Computed values

compound  system  theory  substitution energy [eV]
Ruddlesden-Popper ZrBa₂O₄  C on the O site (CO) (next to 2 Zr), 1 in 20  MACE-MPA-0 (machine-learned potential)  7.8